Computed values

DFT-r2SCAN gives monoclinic AlGa₆N₇ (Cm) a cell length a of 13.80 angstrom, a lattice constant b of 3.168 angstrom and a c of 7.758 angstrom. DFT-r2SCAN gives a C substitutional on P (site 1 of 4) in monoclinic Al₅As₂GaP₄ (Cm) (12.5% C-doped) a cell length a of 14.41 angstrom, a lattice constant b of 3.810 angstrom, a c of 9.215 angstrom, a mean distance between the dopant and its 4 nearest neighbours of 2.006 angstrom and an atomic volume change ΔΩ/Ω0 of -4.337 %. DFT-PBEsol gives a Mo substitutional on Ni in hexagonal barium nickelate (P6₃mc) (1 out of 6) a cell length a of 5.631 angstrom, a c of 4.843 angstrom, a mean distance between the dopant and its 6 nearest neighbours of 1.935 angstrom and an atomic volume change ΔΩ/Ω0 of 2.661 %. DFT-PBEsol predicts that a Zn substitutional on Al (next to 8 Al and 3 Mn) in rhombohedral Al₈Mn₅ (R3m) (1 out of 16) has a cell length a of 12.43 angstrom, a c of 7.677 angstrom, a mean distance between the dopant and its 11 nearest neighbours of 2.704 angstrom and an atomic volume change ΔΩ/Ω0 of 0.073 %.